Calculated properties

| crystal | symmetry | system | functional | remark | result |
|---|---|---|---|---|---|
| ZnGa2SeSTe2 | P1 | -3% biaxial strain in the (100) plane | r2SCAN | - | energy relative to the unstrained structure 12.23 meV/atom; direction-averaged in-plane stress σ_ip (positive for tension) -2.522 GPa |
| orthorhombic MnFeSi8 | Cmmm, orthorhombic | - | r2SCAN | doubtful | highest spin moment of any atom 1.404 Bohr magnetons |